| formula | space group | method | result |
|---|---|---|---|
| La4Cd3Tl | R-3m | DFT-r2SCAN | distance between the nearest lanthanum and cadmium atoms 3.36 Å; distance between the nearest lanthanum and thallium atoms 3.42 Å |
| Cs2Pb3HgBr8 | R3m | r²SCAN+rVV10 | distance between the nearest lead and bromine atoms 2.99 Å; distance between the nearest cesium and bromine atoms 3.44 Å; distance between the nearest mercury and bromine atoms 3.45 Å |
| YFeAl11 | C2/m | DFT-r2SCAN | distance between the nearest iron and aluminum atoms 2.55 Å; minimum Al–Al interatomic distance 2.57 Å; distance between the nearest yttrium and aluminum atoms 3.23 Å |
| CsRbNiH6 | P3m1 | r²SCAN+rVV10 | distance between the nearest nickel and hydrogen atoms 1.50 Å; distance between the nearest rubidium and hydrogen atoms 2.89 Å; distance between the nearest cesium and hydrogen atoms 2.98 Å |
| Au7ZnIn2Sb2 | I4/mmm | DFT-r2SCAN | distance between the nearest gold and indium atoms 2.67 Å; distance between the nearest gold and antimony atoms 2.75 Å; distance between the nearest gold and zinc atoms 2.82 Å |
| La3Rh7As4 | C2/m | DFT-r2SCAN | distance between the nearest rhodium and arsenic atoms 2.48 Å; distance between the nearest lanthanum and rhodium atoms 2.97 Å; distance between the nearest lanthanum and arsenic atoms 2.99 Å |
| phosphorus heptabromide (PBr7) | Pnma | r²SCAN+rVV10 | distance between the nearest phosphorus and bromine atoms 2.16 Å; minimum Br–Br interatomic distance 2.42 Å |
| Na2NpBr6 | P42/mnm | r²SCAN+U | distance between the nearest neptunium and bromine atoms 2.78 Å; distance between the nearest sodium and bromine atoms 2.96 Å |